Computed values

With DFT (r2SCAN), we obtain for Na2CoTe2F in P-3m1 a mean Bader charge (Na) of 0.86 e, a mean Bader charge (Co) of 0.27 e, a mean Bader charge (Te) of -0.54 e and a mean Bader charge (F) of -0.92 e. Calculations on AuBaBi in I4_1md with r²SCAN+rVV10 yield a mean Bader charge (Ba) of 1.34 e, a mean Bader charge (Au) of -0.83 e and a mean Bader charge (Bi) of -0.51 e. Calculations on LaNi5P2 in Immm with DFT (r2SCAN) yield a mean Bader charge (La) of 1.52 e, a mean Bader charge (Ni) of -0.04 e and a mean Bader charge (P) of -0.65 e. Calculations on CeMgS3 in P2_1/m with DFT (r2SCAN) yield a mean Bader charge (Ce) of 1.97 e, a mean Bader charge (Mg) of 1.70 e and a mean Bader charge (S) of -1.22 e. Calculations on Cu6MoSe8Ti in P-42m with DFT (r2SCAN) yield a mean Bader charge (Cu) of 0.37 e, a mean Bader charge (Ti) of 1.58 e, a mean Bader charge (Mo) of 1.12 e and a mean Bader charge (Se) of -0.62 e. Calculations on MgNbRuRh in F-43m with DFT (r2SCAN) yield a mean Bader charge (Mg) of 1.59 e, a mean Bader charge (Nb) of 1.25 e, a mean Bader charge (Ru) of -1.36 e and a mean Bader charge (Rh) of -1.48 e. Calculations on H3NaSSe in C2/m with r²SCAN+rVV10 yield a mean Bader charge (Na) of 0.85 e, a mean Bader charge (H) of 0.05 e, a mean Bader charge (Se) of -0.60 e and a mean Bader charge (S) of -0.40 e. With r²SCAN+rVV10, we obtain for LaPaRb2S4 in P2/m a mean Bader charge (Rb) of 0.78 e, a mean Bader charge (La) of 1.85 e, a mean Bader charge (Pa) of 2.06 e and a mean Bader charge (S) of -1.37 e. With r²SCAN+rVV10, we obtain for ZrTeS in P63mc a mean Bader charge (Zr) of 1.96 e, a mean Bader charge (Te) of -0.81 e and a mean Bader charge (S) of -1.15 e. With r²SCAN+rVV10, we obtain for NbTe3 in P2_1/m a mean Bader charge (Nb) of 1.29 e and a mean Bader charge (Te) of -0.43 e. With DFT (r2SCAN), we obtain for BaO6PbTe in P312 a mean Bader charge (Ba) of 1.72 e, a mean Bader charge (Pb) of 2.16 e, a mean Bader charge (Te) of 3.38 e and a mean Bader charge (O) of -1.21 e. Calculations on MgO12Pb4Ti2W in I4/mmm with DFT (r2SCAN) yield a mean Bader charge (Pb) of 1.46 e, a mean Bader charge (Mg) of 1.77 e, a mean Bader charge (Ti) of 2.33 e, a mean Bader charge (W) of 3.12 e and a mean Bader charge (O) of -1.28 e. With DFT (r2SCAN), we obtain for LiGdSi2 in Pnma a mean Bader charge (Li) of 0.84 e, a mean Bader charge (Gd) of 1.47 e and a mean Bader charge (Si) of -1.16 e. Calculations on CoRh3 in Pm-3m with DFT (r2SCAN) yield a mean Bader charge (Co) of 0.51 e and a mean Bader charge (Rh) of -0.17 e. Calculations on VCoSb in F-43m with DFT (r2SCAN) yield a mean Bader charge (V) of 1.06 e, a mean Bader charge (Co) of -0.74 e and a mean Bader charge (Sb) of -0.32 e. With r²SCAN+rVV10, we obtain for BeRb2Se4Si in Fddd a mean Bader charge (Rb) of 0.83 e, a mean Bader charge (Be) of 1.64 e, a mean Bader charge (Si) of 2.30 e and a mean Bader charge (Se) of -1.40 e. Calculations on Rb2Se4Te in C2/m with r²SCAN+rVV10 yield a mean Bader charge (Rb) of 0.80 e, a mean Bader charge (Te) of 0.33 e and a mean Bader charge (Se) of -0.48 e. Calculations on Na4Si2Te6Yb in C2 with r²SCAN+rVV10 yield a mean Bader charge (Na) of 0.85 e, a mean Bader charge (Yb) of 1.47 e, a mean Bader charge (Si) of 0.75 e and a mean Bader charge (Te) of -1.06 e. With r²SCAN+rVV10, we obtain for AuBa2PaTe5 in Cmc2_1 a mean Bader charge (Ba) of 1.39 e, a mean Bader charge (Au) of -0.43 e, a mean Bader charge (Pa) of 1.89 e and a mean Bader charge (Te) of -0.85 e. With DFT (r2SCAN), we obtain for Ba2O6PrSb in R-3 a mean Bader charge (Ba) of 1.58 e, a mean Bader charge (Pr) of 2.18 e, a mean Bader charge (Sb) of 3.04 e and a mean Bader charge (O) of -1.40 e. Calculations on Cr4MgS8 in F-43m with DFT (r2SCAN) yield a mean Bader charge (Mg) of 1.67 e, a mean Bader charge (Cr) of 1.41 e and a mean Bader charge (S) of -0.91 e. With DFT (r2SCAN), we obtain for La2NiCu3 in Pmm2 a mean Bader charge (La) of 1.42 e, a mean Bader charge (Ni) of -0.82 e and a mean Bader charge (Cu) of -0.67 e. Calculations on Ca3O6RhSc in R-3c with DFT (r2SCAN) yield a mean Bader charge (Ca) of 1.58 e, a mean Bader charge (Sc) of 1.99 e, a mean Bader charge (Rh) of 1.21 e and a mean Bader charge (O) of -1.32 e. Calculations on CaSc4Pd5 in P4/mmm with DFT (r2SCAN) yield a mean Bader charge (Ca) of 1.32 e, a mean Bader charge (Sc) of 1.60 e and a mean Bader charge (Pd) of -1.54 e. Calculations on CuSe3SrTm in Cmcm with DFT (r2SCAN) yield a mean Bader charge (Sr) of 1.54 e, a mean Bader charge (Tm) of 1.89 e, a mean Bader charge (Cu) of 0.29 e and a mean Bader charge (Se) of -1.24 e. With r²SCAN+rVV10, we obtain for Te2Y6Zn in Pnma a mean Bader charge (Y) of 0.95 e, a mean Bader charge (Zn) of -2.36 e and a mean Bader charge (Te) of -1.68 e. Calculations on BiFMgO2 in P4mm with DFT (r2SCAN) yield a mean Bader charge (Bi) of 1.93 e, a mean Bader charge (Mg) of 1.76 e, a mean Bader charge (O) of -1.40 e and a mean Bader charge (F) of -0.90 e. With DFT (r2SCAN), we obtain for InSn2Zn2 in P4/mbm a mean Bader charge (Zn) of -0.09 e, a mean Bader charge (In) of 0.10 e and a mean Bader charge (Sn) of 0.03 e. With DFT (r2SCAN), we obtain for Ir4ScZnZr2 in R-3m a mean Bader charge (Sc) of 1.64 e, a mean Bader charge (Zr) of 1.80 e, a mean Bader charge (Ir) of -1.42 e and a mean Bader charge (Zn) of 0.43 e. Calculations on MnAu3 in Pmmn with DFT (r2SCAN) yield a mean Bader charge (Mn) of 1.09 e and a mean Bader charge (Au) of -0.36 e. With DFT (r2SCAN), we obtain for CoMn2 in Imma a mean Bader charge (Mn) of 0.22 e and a mean Bader charge (Co) of -0.45 e. Calculations on Ba2InGe in Amm2 with DFT (r2SCAN) yield a mean Bader charge (Ba) of 1.16 e, a mean Bader charge (In) of -0.87 e and a mean Bader charge (Ge) of -1.46 e.